First-principles data

According to r²SCAN, defect chalcopyrite zinc indium selenide has a magnetic moment per atom of 0.00 μB/atom.
At the r²SCAN level, SnScLi [P4/nmm] shows a bulk modulus B0 of 53 GPa.
According to vdW-DF3-opt2, BaRuB [P4/nmm] has an area-normalized exfoliation energy of 36.1 meV/Å^2.
At the HSE06 level, sodium tetrachloroberyllate (Na₂BeCl₄) [Pnma] shows a computed minimum vertical gap between the valence and conduction bands of 7.00 eV.